Calculated properties

HISS gives a C vacancy near the SiO₂/4H-SiC interface on the polar faces (model 3) (4H-SiC(0001)/SiO₂, Si face, interface 1, 1.2 Å inside the SiC, site coordination 4 Si) (remark: one site in one model; not converged with the cell's size; the same calculation in HSE06 missed its lab check) an Et − Ev (-1/-2), 4H-SiC of 3.29 eV.